## GaN, manganese–phosphorus complex ($\mathrm{Mn_{Ga}}$–$\mathrm{P_{N}}$), charge +2, spin 1, about C3v symmetry, nucleus: Ga with 4 N at 1.94 to 1.98 Å, 4.82 Å from the atom with the most spin
DD-PBE0 on HSE06 geometries results
quadrupole coupling eQVzz/h of ⁶⁹Ga: 12.6 MHz
net spin on the atom (in its Voronoi cell): 0.001 electrons